Calculated properties

With r²SCAN, we obtain for Fe2P3S (Pm) a mean Bader effective charge Q_B of Fe of 0.50 e, a mean Bader effective charge Q_B of P of -0.14 e and a mean Bader effective charge Q_B of S of -0.56 e.